MgCu2SiS2TeSe (Cc); LDA; DOS within ~0.4 eV of E_F: 0.392 states/eV per atom
TaWIrPt5 (Amm2); HSE06 (remark: without LO-TO splitting); highest-frequency Γ mode without LO–TO splitting: 196 cm⁻¹
C2H12Ga2N2 (P21/c); r2SCAN+D3(BJ); shortest center-to-vertex distance in the Ga coordination polyhedron: 1.564 Å; longest Ga bond length in the first coordination shell: 1.578 Å
Cu6GaSb (Pmm2); PBEsol; θ_D from elastic constants: 323.2 K